Simulation summary

LDA predicts that BaAuGe (P-6m2) has a density of states N(E) averaged over approximately E_F ± 0.2 eV of 0.875 states/eV per atom, an average electron speed at the Fermi level of 3.287 10⁵ m/s, an intraband plasma frequency ω_p (isotropic average) of 4.044 eV, an intraband plasma frequency ω_p (E ∥ ab) of 4.750 eV, a bare c-axis plasma frequency ω_p,c of 1.983 eV and a product of resistivity and electron mean free path, averaged over directions of 15.65 10⁻¹⁶ Ω m².
rSCAN predicts that BaPdZnAs2 (I-4m2) has a density of states N(E) averaged over approximately E_F ± 0.2 eV of 0.502 states/eV per atom.
MS0 gives MgHfIrAl (F-43m) a density of states N(E) averaged over approximately E_F ± 0.2 eV of 0.191 states/eV per atom and an average electron speed at the Fermi level of 3.146 10⁵ m/s.
r²SCAN predicts that IrSiY2 (Amm2, No. 38) (+2% uniaxial deformation along [001]) has a density of states N(E) averaged over approximately E_F ± 0.2 eV of 0.628 states/eV per atom, an average electron speed at the Fermi level of 3.285 10⁵ m/s, a strain-induced change in total energy of 1.746 meV per atom and a stress along the uniaxial loading direction (positive for tension) of 1.321 GPa.
TASK gives Se3TaTeW (P3m1, No. 156) ((0001) biaxial strain, ε = -1.5%) a density of states N(E) averaged over approximately E_F ± 0.2 eV of 0.489 states/eV per atom.
GGA-PBEsol gives Al3Ir2Rh (P4/mmm, No. 123) (same cell size and shape as RhNi2Al3) a density of states N(E) averaged over approximately E_F ± 0.2 eV of 0.190 states/eV per atom, an intraband plasma frequency ω_p (isotropic average) of 4.389 eV, an intraband plasma frequency ω_p (E ∥ ab) of 4.378 eV, a bare c-axis plasma frequency ω_p,c of 4.410 eV, a product of resistivity and electron mean free path, averaged over directions of 20.98 10⁻¹⁶ Ω m² and an in-plane ρλ product of 19.90 10⁻¹⁶ Ω m².
r²SCAN gives RuPt3 (Cmmm) a density of states N(E) averaged over approximately E_F ± 0.2 eV of 1.479 states/eV per atom, an average electron speed at the Fermi level of 3.202 10⁵ m/s, an intraband plasma frequency ω_p (isotropic average) of 6.563 eV and a product of resistivity and electron mean free path, averaged over directions of 5.093 10⁻¹⁶ Ω m².
HSE06 gives anti-ThCr2Si2-type BiGd2O2 a density of states N(E) averaged over approximately E_F ± 0.2 eV of 0.106 states/eV per atom, a spin polarization around the Fermi energy of -1.57 % and a maximum atom-resolved spin moment of 6.932 μB.